Relaxed structures from a DFT study of Te on O's site in ZnO (P63mc)

They can include metastable forms and reference structures, such as a clean host or a free molecule. Learned potentials proposed many of the starting structures, and made any amorphous part.

A periodic cell (O149TeZn150, charge +1, net moment 1 μB), relaxed in HSE06:
300
Lattice="16.2469 0 0 -8.1234 14.0702 0 0 0 15.663" pbc="T T T"
Zn 3.29 1.895 0.047
Zn 6.511 1.883 0.005
Zn 9.735 1.883 0.004
Zn 12.958 1.895 0.045
Zn -1.661 4.715 0.046
Zn 1.66 4.715 0.046
Zn -3.263 7.512 0.005
Zn -0.001 7.517 0.005
Zn 3.261 7.512 0.005
Zn -4.875 10.303 0.005
Zn -1.624 10.319 0.003
Zn 1.622 10.319 0.003
Zn 4.873 10.304 0.004
Zn -6.495 13.087 0.047
Zn -3.239 13.126 0.006
Zn -0.001 13.13 0.003
Zn 3.238 13.126 0.005
Zn 6.495 13.089 0.045
O -0.001 1.876 1.969
O 3.253 1.877 2.019
O 6.501 1.879 1.984
O 9.744 1.879 1.984
O 12.993 1.876 2.016
O -1.628 4.693 2.017
O 1.626 4.693 2.018
O 4.879 4.694 1.971
O 8.122 4.691 1.974
O 11.366 4.693 1.97
O -3.255 7.505 1.984
O -0.001 7.51 1.985
O 3.253 7.505 1.984
O 6.499 7.504 1.975
O 9.746 7.504 1.975
O -4.876 10.314 1.984
O -1.626 10.318 1.984
O 1.624 10.318 1.984
O 4.874 10.314 1.984
O 8.122 10.311 1.971
O -6.498 13.128 2.019
O -3.245 13.129 1.986
O -0.001 13.133 1.984
O 3.243 13.129 1.984
O 6.496 13.129 2.016
Zn 1.619 0.941 2.622
Zn 4.889 0.93 2.612
Zn 8.123 0.937 2.61
Zn 11.356 0.93 2.61
Zn 14.627 0.941 2.622
Zn -0.001 3.746 2.622
Zn 3.267 3.763 2.612
Zn 6.502 3.757 2.605
Zn 9.743 3.757 2.605
Zn 12.978 3.763 2.61
Zn -1.627 6.584 2.611
Zn 1.625 6.584 2.611
Zn 4.879 6.567 2.605
Zn 8.122 6.566 2.6
Zn 11.366 6.567 2.605
Zn -3.249 9.381 2.61
Zn -0.001 9.386 2.612
Zn 3.247 9.381 2.61
Zn 6.5 9.375 2.605
Zn 9.745 9.375 2.605
Zn -4.86 12.184 2.612
Zn -1.621 12.191 2.612
Zn 1.619 12.191 2.612
Zn 4.858 12.185 2.61
Zn 8.122 12.173 2.611
O 1.615 0.943 4.626
O 4.885 0.931 4.591
O 8.122 0.936 4.592
O 11.359 0.931 4.589
O 14.629 0.943 4.625
O -0.001 3.743 4.626
O 3.262 3.76 4.588
O 6.499 3.753 4.588
O 9.745 3.753 4.588
O 12.982 3.761 4.586
O -1.626 6.581 4.59
O 1.623 6.581 4.59
O 4.875 6.567 4.588
O 8.122 6.566 4.584
O 11.37 6.567 4.588
O -3.249 9.381 4.592
O -0.001 9.384 4.593
O 3.246 9.381 4.591
O 6.498 9.378 4.588
O 9.747 9.378 4.588
O -4.863 12.187 4.591
O -1.623 12.193 4.593
O 1.62 12.193 4.593
O 4.86 12.187 4.589
O 8.122 12.178 4.587
Zn 3.273 1.886 5.183
Zn 6.504 1.88 5.215
Zn 9.74 1.88 5.214
Zn 12.97 1.886 5.18
Zn -1.648 4.708 5.181
Zn 1.645 4.707 5.181
Zn 4.886 4.698 5.222
Zn 8.122 4.693 5.213
Zn 11.359 4.698 5.221
Zn -3.258 7.508 5.214
Zn -0.001 7.513 5.219
Zn 3.255 7.508 5.214
Zn 6.5 7.503 5.213
Zn 9.744 7.503 5.213
Zn -4.875 10.31 5.215
Zn -1.625 10.319 5.217
Zn 1.623 10.319 5.217
Zn 4.873 10.31 5.214
Zn 8.122 10.304 5.222
Zn -6.496 13.106 5.182
Zn -3.243 13.128 5.22
Zn -0.001 13.132 5.217
Zn 3.241 13.128 5.219
Zn 6.493 13.105 5.181
Zn -0.001 1.876 5.253
O 3.289 1.894 7.169
O 6.505 1.882 7.198
O 9.738 1.882 7.197
O 12.952 1.895 7.166
O -1.664 4.718 7.168
O 1.661 4.718 7.168
O 4.879 4.694 7.204
O 8.122 4.693 7.196
O 11.365 4.694 7.204
O -3.26 7.509 7.198
O -0.001 7.505 7.203
O 3.257 7.509 7.197
O 6.5 7.503 7.196
O 9.745 7.503 7.196
O -4.877 10.308 7.198
O -1.625 10.319 7.201
O 1.622 10.319 7.201
O 4.874 10.308 7.197
O 8.122 10.311 7.204
O -6.496 13.088 7.169
O -3.25 13.132 7.203
O -0.002 13.131 7.201
O 3.247 13.132 7.202
O 6.492 13.085 7.167
O -0.003 1.876 7.326
Zn 1.73 0.876 7.697
Zn 14.51 0.874 7.691
Zn -0.001 3.878 7.693
Zn 4.898 0.935 7.825
Zn 8.122 0.935 7.819
Zn 11.345 0.935 7.824
Zn 3.261 3.76 7.827
Zn 6.503 3.756 7.825
Zn 9.741 3.756 7.824
Zn 12.983 3.76 7.827
Zn -1.637 6.59 7.824
Zn 1.634 6.59 7.824
Zn 4.879 6.569 7.825
Zn 8.122 6.566 7.822
Zn 11.365 6.569 7.825
Zn -3.249 9.382 7.82
Zn -0.001 9.384 7.826
Zn 3.246 9.381 7.819
Zn 6.498 9.373 7.824
Zn 9.746 9.373 7.825
Zn -4.86 12.173 7.825
Zn -1.623 12.192 7.826
Zn 1.62 12.192 7.826
Zn 4.857 12.173 7.824
Zn 8.122 12.179 7.827
Zn -0.009 1.877 9.624
O 1.677 0.907 9.708
O 14.558 0.902 9.699
O -0.001 3.821 9.702
O 4.88 0.933 9.807
O 8.121 0.934 9.802
O 11.362 0.933 9.807
O 3.235 3.745 9.817
O 13.009 3.745 9.816
O 6.495 3.755 9.809
O 9.749 3.755 9.809
O -1.626 6.576 9.807
O 1.623 6.576 9.807
O 4.874 6.562 9.809
O 8.122 6.566 9.805
O 11.37 6.563 9.809
O -3.247 9.383 9.802
O -0.002 9.382 9.811
O 3.244 9.382 9.801
O 6.501 9.381 9.809
O 9.743 9.381 9.809
O -4.868 12.19 9.807
O -1.625 12.193 9.811
O 1.621 12.193 9.811
O 4.863 12.188 9.807
O 8.122 12.209 9.817
Zn 3.263 1.872 10.44
Zn 6.505 1.88 10.424
Zn 9.737 1.88 10.423
Zn 12.98 1.871 10.437
Zn -1.63 4.706 10.439
Zn 1.627 4.706 10.438
Zn 4.871 4.689 10.438
Zn 8.122 4.693 10.431
Zn 11.373 4.689 10.437
Zn -3.258 7.51 10.424
Zn -0.001 7.511 10.435
Zn 3.255 7.51 10.424
Zn 6.5 7.503 10.431
Zn 9.744 7.503 10.431
Zn -4.874 10.31 10.424
Zn -1.627 10.318 10.43
Zn 1.624 10.318 10.43
Zn 4.871 10.309 10.423
Zn 8.122 10.32 10.437
Zn -6.489 13.122 10.44
Zn -3.245 13.129 10.436
Zn -0.002 13.133 10.43
Zn 3.242 13.129 10.435
Zn 6.485 13.121 10.437
Te -0.002 1.876 12.28
O 3.391 1.871 12.427
O 6.541 1.893 12.407
O 9.702 1.893 12.407
O 12.852 1.871 12.426
O 4.874 4.691 12.423
O 8.122 4.698 12.415
O 11.371 4.691 12.423
O -1.692 4.817 12.427
O 1.691 4.817 12.426
O -3.287 7.534 12.407
O -0.001 7.524 12.429
O 3.285 7.534 12.407
O 6.504 7.5 12.415
O 9.74 7.501 12.415
O -4.868 10.273 12.407
O -1.626 10.318 12.419
O 1.624 10.318 12.419
O 4.865 10.272 12.407
O 8.122 10.317 12.423
O -6.424 13.013 12.428
O 6.422 13.011 12.425
O -3.233 13.122 12.429
O -0.001 13.132 12.419
O 3.231 13.122 12.429
Zn 6.503 3.762 13.04
Zn 9.741 3.762 13.039
Zn 4.885 6.566 13.04
Zn 8.122 6.566 13.043
Zn 11.36 6.566 13.039
Zn 6.504 9.37 13.039
Zn 9.741 9.37 13.04
Zn 1.606 12.184 13.05
Zn 4.992 0.92 13.065
Zn 8.122 0.93 13.053
Zn 11.251 0.92 13.064
Zn 3.251 3.753 13.054
Zn 12.994 3.754 13.053
Zn -1.67 6.679 13.064
Zn 1.668 6.679 13.064
Zn -3.244 9.385 13.053
Zn -0.001 9.401 13.05
Zn 3.241 9.384 13.053
Zn -4.8 12.101 13.065
Zn 4.798 12.099 13.064
Zn -1.608 12.184 13.05
Zn 8.123 12.192 13.053
Zn 2.035 0.702 13.189
Zn 14.202 0.696 13.184
Zn 0 4.233 13.186
O 4.885 0.934 15.047
O 8.123 0.933 15.037
O 11.362 0.934 15.046
O 3.246 3.75 15.044
O 6.5 3.75 15.027
O 9.746 3.75 15.027
O 13 3.751 15.042
O -1.628 6.578 15.046
O 1.626 6.578 15.046
O 4.872 6.569 15.027
O 8.122 6.566 15.03
O 11.373 6.569 15.027
O -3.246 9.383 15.037
O -0.001 9.385 15.034
O 3.244 9.383 15.036
O 6.495 9.38 15.027
O 9.75 9.38 15.027
O -4.865 12.186 15.047
O -1.621 12.192 15.034
O 1.62 12.192 15.034
O 4.865 12.187 15.046
O 8.123 12.198 15.043
O 1.67 0.911 15.102
O 14.579 0.914 15.093
O -0.001 3.803 15.097
Zn 0.002 1.876 15.639
Zn 4.884 4.697 15.649
Zn 11.361 4.697 15.649
Zn 8.123 10.305 15.649
Zn 8.123 4.693 15.653
Zn 6.5 7.503 15.653
Zn 9.745 7.503 15.653

A periodic cell (O149TeZn150, charge +1, net moment 1 μB), relaxed in HSE06:
300
Lattice="16.2469 0 0 -8.1234 14.0702 0 0 0 15.663" pbc="T T T"
Zn 6.507 1.88 0.001
Zn 9.738 1.88 0.001
Zn -3.262 7.515 0.004
Zn -0.001 7.521 0.003
Zn 3.26 7.515 0.004
Zn -4.874 10.302 0.006
Zn -1.624 10.325 0.002
Zn 1.623 10.325 0.002
Zn 4.872 10.302 0.006
Zn -3.245 13.132 0.003
Zn -0.001 13.134 0.001
Zn 3.243 13.131 0.003
Zn 3.295 1.906 0.072
Zn 12.951 1.906 0.071
Zn -1.666 4.728 0.064
Zn 1.664 4.729 0.064
Zn -6.5 13.063 0.082
Zn 6.498 13.063 0.082
O -0.001 1.876 1.976
O 3.259 1.88 2.035
O 6.501 1.877 1.98
O 9.745 1.877 1.98
O 12.986 1.88 2.034
O -1.636 4.702 2.032
O 1.634 4.702 2.032
O 4.882 4.694 1.974
O 8.123 4.688 1.979
O 11.363 4.694 1.974
O -3.256 7.508 1.983
O -0.001 7.515 1.982
O 3.255 7.508 1.983
O 6.499 7.502 1.978
O 9.746 7.502 1.978
O -4.876 10.314 1.984
O -1.627 10.322 1.984
O 1.625 10.322 1.984
O 4.874 10.314 1.984
O 8.123 10.305 1.974
O -6.498 13.117 2.041
O -3.246 13.132 1.981
O -0.001 13.135 1.983
O 3.245 13.132 1.981
O 6.496 13.117 2.041
Zn 1.619 0.94 2.62
Zn 4.893 0.928 2.622
Zn 8.123 0.939 2.613
Zn 11.352 0.928 2.621
Zn 14.627 0.94 2.62
Zn -0.001 3.751 2.613
Zn 3.27 3.768 2.623
Zn 6.501 3.754 2.61
Zn 9.744 3.754 2.61
Zn 12.975 3.767 2.623
Zn -1.626 6.593 2.616
Zn 1.625 6.593 2.616
Zn 4.878 6.568 2.61
Zn 8.123 6.564 2.605
Zn 11.368 6.568 2.61
Zn -3.248 9.382 2.613
Zn -0.001 9.39 2.612
Zn 3.247 9.382 2.613
Zn 6.498 9.372 2.61
Zn 9.748 9.372 2.61
Zn -4.852 12.18 2.623
Zn -1.62 12.195 2.613
Zn 1.619 12.195 2.613
Zn 4.851 12.18 2.623
Zn 8.123 12.161 2.631
O 1.622 0.938 4.617
O 4.89 0.929 4.597
O 8.123 0.938 4.594
O 11.356 0.929 4.597
O 14.624 0.938 4.617
O -0.001 3.75 4.612
O 3.266 3.762 4.594
O 6.5 3.751 4.593
O 9.746 3.751 4.593
O 12.979 3.762 4.594
O -1.625 6.588 4.592
O 1.624 6.588 4.592
O 4.875 6.567 4.592
O 8.123 6.564 4.589
O 11.371 6.567 4.592
O -3.248 9.382 4.594
O -0.001 9.388 4.594
O 3.247 9.382 4.594
O 6.497 9.376 4.593
O 9.748 9.376 4.593
O -4.857 12.184 4.598
O -1.622 12.195 4.595
O 1.62 12.195 4.595
O 4.855 12.184 4.598
O 8.123 12.171 4.6
Zn -0.001 1.878 5.231
Zn 3.272 1.885 5.183
Zn 6.505 1.88 5.224
Zn 9.74 1.88 5.224
Zn 12.973 1.885 5.183
Zn -1.645 4.71 5.176
Zn 1.643 4.71 5.176
Zn 4.886 4.697 5.23
Zn 8.123 4.691 5.217
Zn 11.359 4.697 5.23
Zn -3.257 7.509 5.22
Zn -0.001 7.517 5.224
Zn 3.255 7.509 5.22
Zn 6.5 7.501 5.217
Zn 9.745 7.501 5.217
Zn -4.875 10.308 5.223
Zn -1.625 10.32 5.219
Zn 1.624 10.32 5.219
Zn 4.873 10.308 5.222
Zn 8.123 10.298 5.231
Zn -6.494 13.106 5.183
Zn -3.241 13.128 5.23
Zn -0.001 13.133 5.221
Zn 3.24 13.128 5.23
Zn 6.492 13.106 5.182
O 3.29 1.895 7.166
O 6.505 1.88 7.208
O 9.741 1.88 7.208
O 12.956 1.895 7.166
O -1.666 4.72 7.157
O 1.664 4.72 7.157
O 4.88 4.693 7.212
O 8.123 4.69 7.201
O 11.366 4.693 7.212
O -3.259 7.509 7.203
O -0.001 7.508 7.207
O 3.257 7.509 7.203
O 6.5 7.5 7.201
O 9.746 7.5 7.201
O -4.875 10.307 7.205
O -1.624 10.321 7.204
O 1.623 10.321 7.204
O 4.874 10.307 7.205
O 8.123 10.305 7.212
O -6.496 13.084 7.165
O -3.25 13.133 7.213
O -0.001 13.132 7.206
O 3.248 13.133 7.213
O 6.494 13.083 7.164
O -0.001 1.877 7.266
Zn 1.706 0.888 7.681
Zn 14.54 0.888 7.68
Zn -0.001 3.856 7.674
Zn 4.889 0.938 7.83
Zn 8.123 0.935 7.826
Zn 11.357 0.938 7.83
Zn 3.253 3.758 7.824
Zn 6.502 3.755 7.83
Zn 9.743 3.755 7.83
Zn 12.992 3.758 7.824
Zn -1.633 6.583 7.825
Zn 1.632 6.583 7.825
Zn 4.877 6.568 7.829
Zn 8.123 6.564 7.825
Zn 11.369 6.568 7.829
Zn -3.246 9.381 7.824
Zn -0.001 9.385 7.829
Zn 3.245 9.381 7.824
Zn 6.497 9.371 7.829
Zn 9.748 9.371 7.829
Zn -4.866 12.177 7.827
Zn -1.623 12.193 7.83
Zn 1.621 12.193 7.83
Zn 4.865 12.177 7.827
Zn 8.123 12.181 7.825
O 1.695 0.889 9.666
O 14.55 0.889 9.665
Zn -0.001 1.887 9.739
O -0.001 3.849 9.652
O 4.877 0.937 9.82
O 8.123 0.938 9.812
O 11.368 0.937 9.82
O 3.23 3.743 9.82
O 13.015 3.743 9.82
O 6.494 3.756 9.816
O 9.752 3.756 9.816
O -1.626 6.579 9.81
O 1.625 6.579 9.809
O 4.873 6.559 9.815
O 8.123 6.562 9.809
O 11.372 6.559 9.815
O -3.245 9.381 9.807
O -0.001 9.387 9.815
O 3.243 9.381 9.807
O 6.502 9.374 9.815
O 9.743 9.374 9.815
O -4.868 12.183 9.813
O -1.625 12.197 9.817
O 1.623 12.197 9.817
O 4.866 12.183 9.813
O 8.123 12.202 9.819
Zn 3.239 1.862 10.413
Zn 6.503 1.881 10.423
Zn 9.742 1.881 10.423
Zn 13.007 1.862 10.413
Zn -1.608 4.701 10.426
Zn 1.607 4.701 10.426
Zn 4.863 4.685 10.436
Zn 8.123 4.691 10.433
Zn 11.382 4.685 10.436
Zn -3.255 7.507 10.425
Zn -0.001 7.512 10.432
Zn 3.254 7.507 10.425
Zn 6.5 7.497 10.434
Zn 9.746 7.497 10.434
Zn -4.875 10.304 10.422
Zn -1.627 10.319 10.433
Zn 1.625 10.319 10.433
Zn 4.873 10.304 10.422
Zn 8.123 10.316 10.436
Zn -6.491 13.133 10.421
Zn -3.25 13.128 10.432
Zn -0.001 13.134 10.433
Zn 3.248 13.128 10.432
Zn 6.489 13.133 10.421
Te 0 1.848 12.296
O 3.271 1.854 12.433
O 6.515 1.888 12.413
O 9.73 1.888 12.413
O 12.975 1.854 12.433
O 4.862 4.675 12.426
O 8.123 4.687 12.42
O 11.384 4.675 12.426
O -1.668 4.794 12.425
O 1.668 4.796 12.425
O -3.279 7.524 12.411
O -0.001 7.53 12.427
O 3.278 7.524 12.411
O 6.502 7.487 12.419
O 9.743 7.487 12.419
O -4.868 10.264 12.409
O -1.628 10.327 12.422
O 1.626 10.327 12.422
O 4.867 10.264 12.409
O 8.123 10.305 12.425
O -6.434 13.014 12.424
O 6.432 13.012 12.424
O -3.247 13.132 12.43
O -0.001 13.14 12.422
O 3.245 13.132 12.43
Zn 8.123 0.94 13.048
Zn 6.499 3.763 13.044
Zn 9.746 3.763 13.044
Zn 4.879 6.558 13.041
Zn 8.123 6.558 13.048
Zn 11.367 6.557 13.041
Zn -0.001 9.406 13.05
Zn 6.503 9.357 13.042
Zn 9.743 9.357 13.042
Zn -1.612 12.195 13.05
Zn 1.611 12.195 13.05
Zn 4.949 0.933 13.051
Zn 11.297 0.933 13.05
Zn 3.233 3.76 13.061
Zn 13.012 3.76 13.061
Zn -1.658 6.663 13.058
Zn 1.657 6.663 13.059
Zn -3.239 9.377 13.052
Zn 3.237 9.377 13.053
Zn -4.802 12.088 13.058
Zn 4.8 12.087 13.058
Zn 8.122 12.172 13.056
Zn 0 4.182 13.233
Zn 2.033 0.628 13.291
Zn 14.214 0.627 13.289
O 4.872 0.941 15.032
O 8.123 0.938 15.03
O 11.373 0.941 15.032
O 6.499 3.75 15.029
O 9.747 3.75 15.029
O 3.244 3.752 15.047
O 13.002 3.752 15.047
O -1.629 6.582 15.043
O 1.627 6.583 15.043
O 4.871 6.567 15.028
O 8.123 6.562 15.033
O 11.374 6.567 15.028
O -3.245 9.386 15.035
O -0.001 9.392 15.033
O 3.244 9.386 15.035
O 6.494 9.375 15.029
O 9.751 9.375 15.029
O -4.871 12.188 15.04
O -1.625 12.2 15.033
O 1.623 12.199 15.033
O 4.869 12.187 15.041
O 8.123 12.189 15.047
O 1.678 0.897 15.164
O 14.567 0.897 15.163
O -0.001 3.823 15.155
Zn -0.001 1.886 15.64
Zn 4.884 4.697 15.655
Zn 8.123 4.689 15.659
Zn 11.361 4.697 15.655
Zn 6.499 7.498 15.657
Zn 9.746 7.498 15.657
Zn 8.123 10.294 15.654

A periodic cell (O149TeZn150), relaxed in HSE06:
300
Lattice="16.2469 0 0 -8.1234 14.0702 0 0 0 15.663" pbc="T T T"
Zn 3.3 1.898 0.049
Zn 6.513 1.884 0.006
Zn 9.732 1.884 0.006
Zn 12.946 1.898 0.049
Zn -1.67 4.723 0.049
Zn 1.668 4.723 0.049
Zn -3.264 7.513 0.006
Zn -0.001 7.514 0.004
Zn 3.263 7.513 0.006
Zn -4.874 10.301 0.006
Zn -1.624 10.319 0.007
Zn 1.622 10.319 0.007
Zn 4.873 10.301 0.006
Zn -6.493 13.077 0.049
Zn -3.241 13.127 0.004
Zn -0.001 13.13 0.006
Zn 3.24 13.127 0.004
Zn 6.492 13.077 0.049
O -0.001 1.876 1.944
O 3.268 1.882 2.022
O 6.506 1.881 1.987
O 9.74 1.881 1.987
O 12.977 1.882 2.022
O -1.641 4.704 2.022
O 1.639 4.704 2.022
O 4.886 4.698 1.97
O 8.123 4.692 1.98
O 11.359 4.698 1.97
O -3.258 7.508 1.987
O -0.001 7.513 1.986
O 3.256 7.508 1.987
O 6.5 7.503 1.98
O 9.746 7.503 1.98
O -4.875 10.31 1.987
O -1.626 10.318 1.99
O 1.625 10.318 1.99
O 4.874 10.31 1.987
O 8.123 10.303 1.97
O -6.495 13.112 2.022
O -3.242 13.128 1.986
O -0.001 13.133 1.99
O 3.241 13.128 1.986
O 6.494 13.112 2.022
Zn 1.618 0.941 2.581
Zn 4.893 0.929 2.614
Zn 8.123 0.937 2.617
Zn 11.353 0.929 2.614
Zn 14.627 0.941 2.581
Zn -0.001 3.746 2.581
Zn 3.272 3.765 2.611
Zn 6.502 3.756 2.61
Zn 9.744 3.756 2.61
Zn 12.974 3.765 2.611
Zn -1.627 6.588 2.613
Zn 1.626 6.588 2.613
Zn 4.879 6.567 2.61
Zn 8.123 6.566 2.606
Zn 11.367 6.567 2.61
Zn -3.249 9.381 2.617
Zn -0.001 9.386 2.617
Zn 3.248 9.381 2.617
Zn 6.5 9.375 2.61
Zn 9.746 9.375 2.61
Zn -4.857 12.182 2.613
Zn -1.62 12.191 2.617
Zn 1.619 12.191 2.617
Zn 4.856 12.182 2.613
Zn 8.123 12.168 2.611
O 1.625 0.937 4.583
O 4.892 0.928 4.591
O 8.123 0.937 4.598
O 11.354 0.928 4.591
O 14.62 0.937 4.583
O -0.001 3.754 4.583
O 3.268 3.763 4.584
O 6.5 3.754 4.594
O 9.745 3.754 4.594
O 12.978 3.763 4.584
O -1.626 6.587 4.591
O 1.625 6.587 4.591
O 4.876 6.567 4.594
O 8.123 6.566 4.592
O 11.37 6.567 4.594
O -3.249 9.381 4.598
O -0.001 9.385 4.598
O 3.248 9.381 4.598
O 6.498 9.377 4.594
O 9.747 9.377 4.594
O -4.857 12.183 4.591
O -1.621 12.192 4.598
O 1.62 12.192 4.598
O 4.856 12.183 4.591
O 8.123 12.172 4.584
Zn -0.001 1.876 5.194
Zn 3.268 1.883 5.168
Zn 6.503 1.88 5.223
Zn 9.743 1.88 5.223
Zn 12.978 1.883 5.168
Zn -1.641 4.703 5.168
Zn 1.639 4.703 5.168
Zn 4.883 4.696 5.23
Zn 8.123 4.692 5.221
Zn 11.363 4.696 5.23
Zn -3.256 7.506 5.223
Zn -0.001 7.511 5.226
Zn 3.254 7.506 5.223
Zn 6.5 7.503 5.221
Zn 9.746 7.503 5.221
Zn -4.876 10.312 5.223
Zn -1.625 10.318 5.224
Zn 1.624 10.318 5.224
Zn 4.874 10.312 5.223
Zn 8.123 10.307 5.23
Zn -6.496 13.113 5.168
Zn -3.244 13.129 5.226
Zn -0.001 13.132 5.224
Zn 3.242 13.129 5.226
Zn 6.495 13.113 5.168
O 3.289 1.896 7.147
O 12.957 1.896 7.147
O -1.662 4.715 7.147
O 1.661 4.715 7.147
O -6.496 13.088 7.147
O 6.495 13.088 7.147
O -0.001 1.876 7.209
O 6.505 1.88 7.205
O 9.741 1.88 7.205
O 4.879 4.693 7.21
O 8.123 4.692 7.204
O 11.367 4.693 7.21
O -3.257 7.508 7.205
O -0.001 7.504 7.207
O 3.256 7.508 7.205
O 6.5 7.503 7.204
O 9.746 7.503 7.204
O -4.875 10.311 7.205
O -1.624 10.319 7.207
O 1.622 10.319 7.207
O 4.874 10.311 7.205
O 8.123 10.312 7.21
O -3.25 13.132 7.207
O -0.001 13.13 7.207
O 3.249 13.132 7.207
Zn 1.692 0.899 7.673
Zn 14.554 0.899 7.673
Zn -0.001 3.83 7.673
Zn 4.881 0.941 7.827
Zn 8.123 0.936 7.827
Zn 11.364 0.941 7.827
Zn 3.249 3.752 7.825
Zn 6.5 3.754 7.832
Zn 9.745 3.754 7.832
Zn 12.997 3.752 7.825
Zn -1.631 6.572 7.827
Zn 1.63 6.572 7.827
Zn 4.876 6.567 7.832
Zn 8.123 6.566 7.829
Zn 11.369 6.567 7.832
Zn -3.249 9.381 7.827
Zn -0.001 9.38 7.832
Zn 3.247 9.381 7.827
Zn 6.499 9.377 7.832
Zn 9.747 9.377 7.832
Zn -4.873 12.186 7.827
Zn -1.625 12.194 7.832
Zn 1.624 12.194 7.832
Zn 4.872 12.186 7.827
Zn 8.123 12.194 7.825
O 1.705 0.891 9.64
O 14.541 0.891 9.64
O -0.001 3.846 9.639
O 4.882 0.936 9.808
O 8.123 0.935 9.808
O 11.364 0.936 9.808
Zn -0.001 1.876 9.831
O 3.231 3.742 9.815
O 13.014 3.742 9.815
O 6.495 3.757 9.816
O 9.751 3.757 9.816
O -1.627 6.575 9.808
O 1.626 6.575 9.808
O 4.876 6.561 9.816
O 8.123 6.566 9.812
O 11.37 6.561 9.816
O -3.248 9.382 9.808
O -0.001 9.382 9.816
O 3.246 9.382 9.808
O 6.504 9.381 9.816
O 9.742 9.381 9.816
O -4.868 12.188 9.809
O -1.624 12.193 9.816
O 1.622 12.193 9.816
O 4.867 12.188 9.809
O 8.123 12.214 9.815
Zn 3.235 1.858 10.435
Zn 6.501 1.879 10.427
Zn 9.745 1.879 10.427
Zn 13.011 1.858 10.435
Zn -1.602 4.687 10.435
Zn 1.601 4.687 10.435
Zn 4.859 4.682 10.44
Zn 8.123 4.692 10.437
Zn 11.386 4.682 10.44
Zn -3.253 7.505 10.427
Zn -0.001 7.504 10.434
Zn 3.252 7.505 10.427
Zn 6.5 7.503 10.437
Zn 9.746 7.503 10.437
Zn -4.876 10.315 10.427
Zn -1.627 10.317 10.434
Zn 1.625 10.317 10.434
Zn 4.874 10.315 10.427
Zn 8.123 10.334 10.44
Zn -3.251 13.133 10.434
Zn -0.001 13.134 10.434
Zn 3.249 13.133 10.434
Zn -6.491 13.154 10.436
Zn 6.489 13.154 10.436
Te -0.001 1.876 12.332
O 3.391 1.863 12.425
O 6.542 1.891 12.411
O 9.703 1.891 12.411
O 12.855 1.863 12.425
O 4.87 4.688 12.427
O 8.123 4.697 12.422
O 11.375 4.688 12.427
O -1.685 4.819 12.425
O 1.684 4.819 12.425
O -3.285 7.535 12.411
O -0.001 7.531 12.429
O 3.284 7.535 12.411
O 6.504 7.501 12.422
O 9.741 7.501 12.422
O -4.866 10.272 12.411
O -1.625 10.319 12.423
O 1.624 10.319 12.423
O 4.865 10.272 12.411
O 8.123 10.322 12.427
O -6.417 13.016 12.425
O 6.416 13.016 12.425
O -3.227 13.119 12.429
O -0.001 13.132 12.423
O 3.226 13.119 12.429
Zn 3.233 3.743 13.043
Zn 13.013 3.743 13.043
Zn 6.499 3.761 13.04
Zn 9.746 3.761 13.04
Zn 4.881 6.563 13.04
Zn 8.123 6.566 13.047
Zn 11.364 6.563 13.04
Zn 6.505 9.375 13.04
Zn 9.741 9.375 13.04
Zn 8.123 12.213 13.043
Zn 4.983 0.92 13.061
Zn 8.123 0.931 13.055
Zn 11.263 0.92 13.061
Zn -1.665 6.67 13.061
Zn 1.663 6.67 13.061
Zn -3.244 9.384 13.055
Zn -0.001 9.4 13.054
Zn 3.242 9.384 13.055
Zn -4.804 12.108 13.061
Zn 4.803 12.108 13.061
Zn -1.608 12.184 13.054
Zn 1.607 12.184 13.054
Zn 1.999 0.721 13.218
Zn 14.246 0.721 13.218
Zn -0.001 4.186 13.218
O 4.896 0.933 15.047
O 8.123 0.932 15.04
O 11.349 0.933 15.047
O 3.252 3.754 15.04
O 6.503 3.751 15.03
O 9.743 3.751 15.03
O 12.994 3.754 15.04
O -1.632 6.589 15.047
O 1.631 6.589 15.047
O 4.875 6.571 15.03
O 8.123 6.566 15.035
O 11.371 6.571 15.03
O -3.244 9.383 15.04
O -0.001 9.387 15.039
O 3.243 9.383 15.04
O 6.495 9.377 15.03
O 9.751 9.377 15.03
O -4.859 12.177 15.047
O -1.619 12.191 15.039
O 1.618 12.191 15.039
O 4.857 12.177 15.047
O 8.123 12.191 15.04
O 1.699 0.895 15.157
O 14.547 0.895 15.157
O -0.001 3.838 15.157
Zn -0.001 1.876 15.582
Zn 4.884 4.696 15.647
Zn 11.361 4.696 15.647
Zn 8.123 10.306 15.647
Zn 8.123 4.693 15.657
Zn 6.5 7.503 15.657
Zn 9.745 7.503 15.657
